Calculated properties

gaseous TiF4(CO) (name: carbonyltetrafluorotitanium) was studied in ωB97M-V//ωB97X-D3(BJ), where its Ti 3d share of the extra electron's orbital in the fragmented anion equals 73 %, its F 2p share of the extra electron's orbital in the fragmented anion equals 14 %, its share of the extra electron's orbital in the fragmented anion that lies outside the free atoms' occupied shells equals 10 % and its root-mean-square radius of the extra electron's orbital in the fragmented anion equals 1.1 Å.

Within PBE0-D4//rev-vdW-DF2, solid Fe(C6H12NS2)3 (C6H12NS2 has SMILES CCN(C(=S)[S-])C(C)C) (molecular crystal, space group P21/c, Z = 4 in the primitive cell) (remark: the same calculation in rev-vdW-DF2 missed its lab check on differences between like compounds) is found to have a static sublimation energy (no vibrations) of 185.5 kJ/mol, a sublimation enthalpy at 298 K (estimated as the static energy minus 2RT) of 180.5 kJ/mol and a D4 dispersion part of the static sublimation energy of 193.9 kJ/mol.

the aqueous cleavage of the Si-Si bond of Si(OH)-Si at a corner of a ten-atom cage cut from silicon and capped with H, as on a (111) face (a cluster model of silicon) by water (helped by H3PO4) (plus 3 explicit H2O, etchant conc. 1 M, proceeding associatively) was studied in r2SCAN-D4/SMD//B3LYP-D4 (remark: this method missed its lab check), where its Gibbs energy of the reactant complex relative to the separated reactants (25 °C) equals 3.1 kJ/mol, its Gibbs energy of the first transition state relative to the separated reactants (Si-O forms and H transfer, 25 °C) equals 83.7 kJ/mol, its Gibbs energy of the first intermediate relative to the separated reactants (adduct, 25 °C) equals 82.6 kJ/mol, its Gibbs energy of the second intermediate relative to the separated reactants (with the bond broken and a new group on the center, 25 °C) equals 91.7 kJ/mol and its Gibbs energy of the product complex relative to the separated reactants (25 °C) equals -46.9 kJ/mol.

The reaction N(surface) + 3 HCl(g) → 3 Cl(surface) + NH3(g) on initially bare ZrN(100), after replacing 4.8 N per nm² by 3 Cl each (0.84 nm² surface cell) was studied in r2SCAN+rVV10 (remark: not checked against measurements; a rebuilt layer, which a real surface needn't reach), where its mean reaction energy (from zero up to this coverage) equals -3.54 eV and its mean reaction energy (from 2.4 per nm² up to this coverage) equals -2.63 eV.

Within RPBE ΔSCF on r2SCAN+rVV10 geometries, a surface Ti atom (bonded to 8 Si, and to C of the adsorbate; 0.1 Å below the adsorbate-free surface's top heavy atom; one of 2 alike) beside intact adsorbed CF on bare C54-TiSi2(001) (coverage 0.64 per nm²) (remark: its lab check passed, but had no case like this; the thin slab distorts; the surface is metastable, as it has a lower form; its calibration, in a metal, may not carry over; at best metastable, as a reacted form is lower) is found to have a core-level Ti 2p3/2 binding energy (from the Fermi level, calibrated to one measured line) of 453.79 eV.

Within r2SCAN+rVV10 on rescaled rev-vdW-DF2 geometries, inward diffusion of F at the stepped Mo(321) surface (the most weakly bound atom of an adsorbed layer of 10.8 F atoms/nm² (6 per cell), with the others left on the surface, from its most stable site on the surface to that up to 2.15 Å deep) (remark: not checked against measurements; a lower route may have been missed) is found to have an overall barrier (without zero-point energy) of 5.27 eV.

Within r2SCAN+rVV10 with HSE06 band edges, a substitutional N impurity at the S site in stibnite Sb2S3 [Pnma, No. 62] (at the 4c position, 3 × Sb at ⟨d⟩ = 2.75 Å, under the growth limit most favourable to the dopant (Δμ_N = -1.03 eV, Δμ_S = -0.53 eV, zero = pure element)) (remark: a lower state may be missing; an unsure finite-size correction; not checked against measurements) is found to have a formation energy with Fermi level at valence band top (charge +5) of 0.69 eV.

the reaction Ni(iPr-dad)2(g) + 1/2 CH3OH(g) + 12 O2(g) → Ni(s) + 12 CO2(g) + 4 HCN(g) + 1/2 CO(g) + 15 H2(g) (iPr-dad: 1,4-diisopropyl-1,4-diazabutadiene) was studied in optB88-vdW//rev-vdW-DF2 (remark: this method missed its lab check, putting depositions too far uphill), where its electronic reaction energy equals -37.06 eV, its reaction free energy with each gas at 1 bar (200 °C) equals -51.24 eV, its reaction free energy with each gas at 1 bar (300 °C) equals -53.58 eV and its reaction free energy with each gas at 1 bar (400 °C) equals -55.95 eV.

Within LC-ωPBE-D3(BJ)/SMD//B3LYP-D4, the GeH(SiH3)2-H + ClO⁻ reaction (Ge-H oxidation in water, cluster model of SiGe) (extra explicit H2O: 3, etchant: 1 mol/L, mechanism: one-step oxidation) (remark: this method missed its lab check; B3LYP-D4 and ωB97M-V disagree, so the saddle may be misplaced; only the oxidant's O transfer was searched, and its Cl transfer may be much faster; ωB97M-V's barriers for Ge and SiGe are far above those from measured etch rates) is found to have a Gibbs energy barrier at 25 °C (largest rise from the reactants or any minimum reached first) of 153.6 kJ/mol and a log10 of the Eyring rate per bond in s⁻¹ (25 °C, 1 mol/L of etchant) of -14.1.

An O atom (bonded to 2 In and 1 Zn; 3.43 Å from the defect) at an O vacancy holding one H (charge -1; as H on metal; the missing O was bonded to 1 Ga and 2 Zn; nearest metals Zn at 1.6 Å, Ga at 1.7 Å, Zn at 2.1 Å, Zn at 3.2 Å and Ga at 3.3 Å) in amorphous oxide with a metal composition of In:Ga:Zn = 1:1:2 was studied in r2SCAN meta-GGA (remark: not checked against measurements; a learned potential made the glass; it may ionize in a larger cell; metals trap two of the electrons, and in HSE06 such forms are almost never as stable as charge +1; without the cell's charged background, about 0.2 eV higher per unit of positive charge; with the core hole its sign may differ), where its initial-state O 1s binding-energy shift (relative to its element's mean in the defect-free film) equals -0.78 eV and its initial-state O 1s binding-energy shift (relative to the same atom without the defect) equals -0.01 eV.

Within DFT (PBEsol), SnS-structured monolayer PbGeSSe with Ge and Se uppermost and Pb and S lowermost (polar initial guess, then relaxed) (remark: not checked against measurements) is found to have a lattice constant along the armchair axis of 4.168 Å, a lattice constant along the zigzag axis of 4.051 Å, a thickness between its outer atomic planes of 2.75 Å, a polar displacement of the metals along the armchair axis of 0.211 Å, an in-plane 2D polarization of 203 pC/m and an electrostatic potential step (vacuum above minus below) of -1.105 V.

A B atom (bonded to 3 C, and to Si and Ni of the surface) of intact adsorbed BMe3 on bare Pnma-NiSi(010) (shortest cell edge along b) (coverage = 0.89/nm2) was studied in RPBE ΔSCF on r2SCAN+rVV10 geometries (remark: not checked against measurements; the thin slab distorts; the surface is metastable, as it has a lower form), where its core-level B 1s binding-energy shift (relative to B bonded to 3 C in gaseous BMe3, after adding the adsorbate-free surface's work function) equals -2.10 eV.

Within HSE06 ΔSCF on r2SCAN+rVV10 geometries, an O atom (bonded to H and C, and to Zn of the surface; donating an H bond to O) of intact adsorbed EtOH on fluorinated wurtzite-phase ZnO(10-10) carrying 11.9 F/nm² (coverage = 0.75/nm2) (remark: its lab check passed, but had no case like this; the surface is metastable, as it has a lower form) is found to have a core-level O 1s binding energy (from the vacuum level of the adsorbate-free surface, calibrated to one measured line) of 538.84 eV and a core-level O 1s binding-energy shift (relative to the substrate's own line) of 1.59 eV.

Within rev-vdW-DF2, an ordered monolayer of the amine C6H7N (R-NH2 → RNH2*, R = phenyl) on unmodified AlN (10-10) surface (3.24 × 10¹⁴ molecules/cm², 1 per cell) (remark: this kind of calculation missed its lab check; such tilts were far too large; protons moved, so the layer isn't quite the equation's product) is found to have a tilt of the tails from the surface normal of 59 degrees.

gaseous Cu(acac)(thf) (name: (acetylacetonato)(tetrahydrofuran)copper) was studied in ωB97M-V//ωB97X-D3(BJ) (remark: not checked against measurements; the ion is at best metastable; a dipole-bound anion wouldn't show in this basis), where its adiabatic electron affinity (the anion is in loosely held pieces) equals -0.21 eV.

the Cu Σ5 (310)[001] symmetric tilt grain boundary (fcc) (mode I loading normal to the GB, 0 K, lateral lattice clamped, bicrystal with 40 sites, narrowest span 3.6 Å, interboundary distance 12 Å, 520 eV cutoff) was studied in DFT (PBEsol) (remark: not checked against measurements; usually a few % past an instability), where its ideal tensile strength (the highest normal stress) equals 18.5 GPa.

the aqueous-phase scission of the Si-O linkage by H2PO4⁻ in the Si(CH3)2(OH)-OSi(OH)3 cluster representing an organosilicate low-κ dielectric (plus 3 explicit H2O, etchant conc. 1 M, proceeding associatively) was studied in r2SCAN-D4/SMD//B3LYP-D4 (remark: this method missed its lab check; in ωB97M-V/SMD it lies below a neighboring minimum, so is no barrier from that side), where its Gibbs energy of the first transition state relative to the separated reactants (Si-O forms and H transfer, 25 °C) equals 74.5 kJ/mol.

plasma-free ALD of Rh metal on Rh(100) with the Rh(I) precursor CpRh(CO)2 and N2H4 (doses: 10 Pa for 2 s then 100 Pa for 10 s, with 5 s purges) was studied in a mean-field microkinetic model on r2SCAN+rVV10//rev-vdW-DF2 (worse than guessing on published processes) (remark: this model missed its lab check; the precursor already loosens a ligand as it lands; the model has no sink for the precursor's carbon, so any that stays limits growth; no growth of Rh, with solid C favoured; that may be false, as this functional puts deposition too far uphill; a gap in growth may be false, as a full layer can jam in the model), where its net Rh growth per cycle (200 °C) equals 0.00 atoms/nm² and its net Rh growth per cycle (300 °C) equals 0.00 atoms/nm².

α-Ga2O3 (R-3c) with Mo on 3.12% of the Ga sites (1.3×10²¹ cm⁻³) (periodic array of neutral dopants, at the undoped r2SCAN lattice, no spin-orbit coupling) was studied in HSE06 on r2SCAN geometries (remark: not checked against measurements), where its theoretical mean energy of the majority-spin Mo d level in the gap (above the valence band edge) equals 2.76 eV, its theoretical bottom of the majority-spin Mo d level in the gap (above the valence band edge) equals 2.70 eV, its theoretical top of the majority-spin Mo d level in the gap (above the valence band edge) equals 2.84 eV, its filling of the majority-spin Mo d level in the gap equals 100 % and its share on Mo of the majority-spin Mo d level in the gap equals 78 %.

A complex of a vacant O site and a vacant O site in zircon (ZrSiO4) (charge -2, atom: Si with 3 O at 1.70 to 1.71 Å, 1.3 Å from the defect) was studied in r2SCAN ΔSCF (remark: such values missed their lab check; the frozen core may make Si's shifts 10 to 20% too large), where its core-level Si 2p binding-energy shift (relative to the perfect crystal) equals -2.02 eV, its initial-state part of the Si 2p shift (relative to the perfect crystal) equals -1.22 eV and its final-state (screening) part of the Si 2p shift (relative to the perfect crystal) equals -0.80 eV.

the second intermediate in the aqueous cleavage of the Ge-O bond of Ge(OH)3-OSiH3 (a cluster model of SiGe's oxide) by water (4 further explicit waters, in pure water, associative path; at this point: adduct) was studied in B3LYP-D4/C-PCM, where its Ge-O distance (bond to the leaving group) equals 1.893 Å.

Within ωB97M-V/SMD//B3LYP-D4, water attack on cluster-modeled ScN (Sc(OH)F(H2O)-NHSc(OH)2(H2O)) with Sc-N bond rupture in aqueous solution (hydrolysis pathway, in pure water, 3 extra water molecules treated explicitly) (remark: this method missed its lab check; the metal has fewer neighbors than in many solids, so may react far more easily than its film; the metal may hold too few waters; ωB97M-V's barriers on metals are below measured ones; forms with a further bridge, which can be much lower, were left out) is found to have a Gibbs energy barrier at 25 °C (largest rise from the reactants or any minimum reached first) of 61.5 kJ/mol and a log10 of the Eyring rate per bond in s⁻¹ (25 °C, in pure water) of 2.0.

Within r2SCAN meta-GGA, a N interstitial defect in tetragonal RuO2 [P42/mnm, No. 136] (N pushes one O aside and takes its lattice position, N2 atmosphere at 1 bar, barring compound formation) (remark: not checked against measurements; run without spin, though r2SCAN would give the crystal moments) is found to have a log10 of the solubility in N atoms per host atom (100 °C) of -57.5, a log10 of the solubility in N atoms per host atom (400 °C) of -33.7 and a log10 of the solubility in N atoms per host atom (800 °C) of -22.6.

Within optB86b-vdW on r2SCAN geometries, a substitutional vanadium impurity at the Al site in trigonal Al3Ni2 [P-3m1, No. 164] (lowest-energy inequivalent site) is found to have a magnetic moment of V of 0 μB.